DFT results

[MACE-MPA-0+D3(BJ) (machine-learned potential)] Hf2SnS5O, sheet: mixing energy relative to isostructural Hf2SnS6 and Hf2SnO6 sheets = 61.51 meV per atom
[PBEsol] Hf2O3S3Sn, two-dimensional (2D) nanosheet (remark: doubtful): mixing energy relative to isostructural Hf2SnS6 and Hf2SnO6 sheets = -34.77 meV per atom